Calculations on aqueous [TiO(C2H3O2)2(OH)2]²⁻ (distorted octahedral, singlet, ligand bound by 3 carboxyl O; ligand, in any protonation state: acetate) with ωB97M-V/SMD//B3LYP-D4 with no outer waters yield a min. Wiberg BO for Ti–O(carboxyl) of 0.19, a largest titanium–carboxyl oxygen Wiberg bond order of 0.28, a Wiberg bond index (WBI) of the Ti–oxo bond of 1.76, a lowest Ti–OH WBI of 0.74 and a largest Ti–hydroxide Wiberg bond order of 0.81.